Simulation summary

RPBE predicts that diffusion of the pair of substitutional Ti and a vacancy on Cu sites along the (211) twin boundary in θ-CuAl2 (remark: not checked against measurements; the defect's lowest form includes an antisite, and might come apart) has a segregation energy of the defect from the CuAl2 lattice interior (negative = trapped at the boundary) of -0.68 eV. DFT-PBEsol gives diffusion of the interstitial H along the coincidence interface of Al-terminated θ-CuAl2(001) with TiN(001) (matched at 1:4 surface cells, rotated by 0°, TiN strained by 0.3% and 0.3%) (remark: the same calculation in r2SCAN missed its lab check; an idealized interface) a segregation energy of the defect from the CuAl2 lattice interior (negative = trapped at the boundary) of -0.47 eV.